Simulation summary

CoNiCu2 [I-4m2], Fe_Co center, with 12.5% iron by PBEsol -> density of states within about 0.4 eV of the Fermi level 1.066 states/eV per atom, spin polarisation near the Fermi level -66.61 %, net spin moment of the cell 17.86 μB, largest spin moment on one atom 2.753 μB
TaN [P-3m1], O_N center, 1-in-18 doping, with -1.5% equibiaxial strain parallel to (0001) by PBEsol -> density of states within about 0.4 eV of the Fermi level 0.247 states/eV per atom
La5Bi3 [P6_3/mcm] by PBEsol (remark: doubtful) -> density of states within about 0.4 eV of the Fermi level 1.009 states/eV per atom
Hf9Zr [P-6m2], neutral Zr vacancy, 40-atom cell by PBE -> density of states within about 0.4 eV of the Fermi level 0.919 states/eV per atom